Simulation summary

Task: estimate the GFN1-xTB (tight binding) result for rock salt VC (P = 5 GPa) (remark: without LO-TO splitting).
Answer: highest-frequency Γ mode without LO–TO splitting 451 cm-1